Simulation summary

| Crystal | Case | Theory | Remark | Oxygen-17 quadrupolar coupling C_Q [MHz] |
|---|---|---|---|---|
| low-density amorphous structure of InGaZnO4 at 5.24 grams per cubic centimetre | O atom (bonded to 2 Ga and 1 Zn at 1.82 to 1.97 Å), pristine structure from quench run 8 | r²SCAN with semicore states | such values missed their lab check; a learned potential made the glass | 4.68 |